DFT results

formula; space group; system; theory; remark; result
Na2Li3SbO5; Cm; -; r²SCAN; -; ΔEf -1.9 eV per atom
tetragonal Al7Cu; P4/mmm; Mn substitutional on Cu (Mn_Cu), 1 of 8 replaced; r²SCAN; doubtful; net spin magnetic moment per cell 3.23 μB
monoclinic As3P3Sr2; Cm; -; LDA; -; ΔEf -0.6 eV per atom
tetragonal Cr5W4; I4/mmm; neutral W monovacancy (V_W), 27-site supercell; HSE06; -; DOS within ~0.4 eV of EF 0.488 states/eV per atom
orthorhombic B2Ga2O7Sr; Cmcm; N substitutional on O (N_O) (site 4 of 4), N doping level: 3.57%; GGA-PBEsol; doubtful; calculated largest Eg near the Fermi energy 2.917 eV
tetragonal Ge2MnRhSr(100) slab; I-4m2; 4.1 Å thin film; r²SCAN; doubtful: it includes the strain energy of another functional's geometry; surface formation energy 1.2 J/m2
cubic Br6Fr2KY; Fm-3m; -; PET-MAD-S 1.6+D3(BJ) (machine-learned potential); -; ΔEf -2.3 eV per atom
tetragonal Ca2Cu4Ga3Si; P-4m2; -; HSE12s; -; DOS within ~0.4 eV of EF 0.348 states/eV per atom
rhombohedral lanthanum yttrium oxide(0001) slab; R-3; 10.2 Å thin film; HSE06; -; calculated minimum direct band gap 3.102 eV
Ge2S3Se; Cm; P substituting for S (site 2 of 3), 8.33% P; optB88-vdW; -; "net spin magnetic moment per cell 1 μB; maximum site-projected spin moment 0.325 μB"
Al3BP3As; Pmm2; Sb substituting for As, 1 in 4; LDA; -; "calculated largest Eg near the Fermi energy 0.420 eV; calculated occupied-unoccupied gap 0.420 eV"
tetragonal CoSb2Sm(100) slab; P4/nmm; 4.3 Å thin film; PET-OMat-S (machine-learned potential); -; surface formation energy 0.7 J/m2
beta-selenium(IV) oxide; Pmc2_1; Cr substitutional on Se (Cr_Se) (site 2 of 2), 1 of 8 replaced; r²SCAN; doubtful: it includes the strain energy of another functional's geometry; substitution energy E_sub -2.8 eV
cubic zinc nitride; Ia-3; Cd substitutional on Zn (Cd_Zn), 1 of 24 replaced; GGA-PBEsol; -; substitution energy E_sub 1.1 eV
rhombohedral PZT 50/50; R3m; -; r²SCAN; -; "lattice parameter a 5.735 Å; lattice parameter c 14.24 Å"
tetragonal AuBaGa2Zn(100) slab; I-4m2; 4.6 Å thin film; PBEsol+D3(BJ); -; electron work function 3.4 eV